First-principles data

compound, system, method, remark, quadrupole coupling C_Q of ⁶⁷Zn [MHz]
"a-InGaZnO4 (low density, 5.24 g/cc)", "Zn atom (bonded to 4 O; 2.45 Å from the defect) at interstitial H (charge -1; as a hydroxyl; nearest metals Ga at 2.4 Å, Zn at 2.5 Å, Zn at 2.5 Å, In at 2.6 Å and In at 3.1 Å)", HSE06 on r2SCAN geometries, "such values missed their lab check; a learned potential made the glass; metals trap two of the electrons, and in HSE06 such forms are almost never as stable as charge +1; includes a lasting rearrangement of the glass", 28.1